Computed values

Crystal  Space group  System  Theory  Defect formation enthalpy ΔHf [eV]
Nb2ScO6  P21/c  V_O^0, O-rich chemical potentials  r2SCAN  5.60
Al4SrNa2Si4O16  Iba2  V_O^0, O-rich chemical potentials  r2SCAN  5.97
Ca7SiN6  Pbcn  V_N^0, N-rich chemical potentials  r2SCAN  3.87
Pb2ZrTiO6  P4mm  neutral O vacancy, O-rich  r2SCAN+U  5.52
Mn3TeO6 (manganese orthotellurate)  R-3  V_O^0, O-rich chemical potentials  r2SCAN+U  3.21
MgCoP2O7 (magnesium cobalt pyrophosphate)  C2  V_O^0, O-rich chemical potentials  r2SCAN+U  4.11
W2HoLiO8  P2/c  V_W^0, W-rich chemical potentials  r2SCAN  13.17
Zr3N2  R-3m  V_N^0, N-rich chemical potentials  r2SCAN  3.85
GaCd2CuTe4  I-4  V_Cu^0, Cu-rich chemical potentials  r2SCAN+rVV10  0.33
A15 Mo3Ge  Pm-3n  neutral Mo vacancy, Mo-rich  r2SCAN  1.92
ordered Hg0.5Cd0.5Te  I-42d  V_Hg^0, Hg-rich chemical potentials  r2SCAN+rVV10  1.49
AlHg2AgS4  Pmn21  V_S^0, S-rich chemical potentials  HSE06  2.00